DFT results

[VASP (PBE)] 10 µm, 2×10¹⁵ cm⁻³ doped 2H-GaN drift layer: electrical breakdown voltage = 1510 V, log10 of the tunneling current at the breakdown voltage = -3.24 A/cm², electron drift velocity under breakdown conditions = 1.19 10⁷ cm/s, E_th for impact ionization by holes = 3.05 eV
[PBE bands corrected to HSE06 with PBE electron-phonon scattering, in energy-diffusion and device equations] 10-µm 4H-SiC drift region doped at 1×10^16 cm^-3: electrical breakdown voltage = 1020 V